Simulation summary

HfPt2S2Se4 [C2/m]
functional: rVV10
lowest zone-center optical phonon frequency (negative if imaginary): -36.89 cm-1

TiZr4 [R-3m]
functional: PET-OMat-S (machine-learned potential)
lowest zone-center optical phonon frequency (negative if imaginary): -96.97 cm-1

MgCd4Se2Te3 [R3m], at a pressure of 2 GPa
functional: HSE06
lowest zone-center optical phonon frequency (negative if imaginary): 21.30 cm-1

In3Al3PAs5 [P3m1]
functional: MACE-MPA-0 (machine-learned potential)
lowest zone-center optical phonon frequency (negative if imaginary): 32.14 cm-1

Ti2CAs [R-3m]
functional: PBEsol
lowest zone-center optical phonon frequency (negative if imaginary): 169.7 cm-1
ab-plane electron-phonon resistivity at 300 K: 52.21 μΩ-cm
c-axis ρe-ph at 300 K: 142.9 μΩ-cm
λ: 1.303
electronic MFP λe (T = 300 K): 1.570 nm

BaAg2GeSSe3 [P1], +1% uniaxial strain along [100]
functional: r2SCAN
lowest zone-center optical phonon frequency (negative if imaginary): 35.63 cm-1

HgCN2 (mercuric cyanamide) [P21/c], (010) in-plane biaxial strain of +1.5%
functional: rVV10
lowest zone-center optical phonon frequency (negative if imaginary): 31.38 cm-1

lead mercury selenide Pb3HgSe4 [P4/mmm]
functional: r2SCAN
lowest zone-center optical phonon frequency (negative if imaginary): -37.76 cm-1

BaSrCa2O2Te2 [P3m1], (0001) in-plane biaxial strain of +3.6%, no out-of-plane cell relaxation
functional: r2SCAN
lowest zone-center optical phonon frequency (negative if imaginary): 21.83 cm-1
one-third of the trace of the high-frequency dielectric tensor: 4.122
zero-frequency electronic refractive index (directional average): 2.030
birefringence Δn (ne − no): -0.017

intermetallic MoPt3 [Pmmn], (100) in-plane biaxial strain of +1.6%, no out-of-plane cell relaxation
functional: MEAM (force field)
lowest zone-center optical phonon frequency (negative if imaginary): 56.32 cm-1

intermetallic CaLaMg4 [Imm2], cell parameters taken from CaLaIn4
functional: PBEsol
lowest zone-center optical phonon frequency (negative if imaginary): 60.77 cm-1

SrO2 [C2/c], -1.5% biaxial strain in the (001) plane
functional: r2SCAN
lowest zone-center optical phonon frequency (negative if imaginary): 107.4 cm-1
average κL at 300 K: 3.721 W/m·K
orientation-averaged phonon thermal conductivity at 300 K for isotopically pure material: 3.726 W/m·K

CuAuBi3 [P21/m]
functional: r2SCAN
lowest zone-center optical phonon frequency (negative if imaginary): 30.13 cm-1

intermetallic ZrPt4Sn [F-43m]
functional: PBEsol
lowest zone-center optical phonon frequency (negative if imaginary): -81.34 cm-1

ZrSn2S4Se2 [P3m1], +3% uniaxial strain along [11-20]
functional: r2SCAN+D3(BJ)
lowest zone-center optical phonon frequency (negative if imaginary): 20.77 cm-1

cesium yttrium ruthenium hydride CsYRuH6 [F-43m]
functional: N12
lowest zone-center optical phonon frequency (negative if imaginary): -162.3 cm-1
one-third of the trace of the high-frequency dielectric tensor: 5.730
zero-frequency electronic refractive index (directional average): 2.394
birefringence Δn (ne − no): 0.000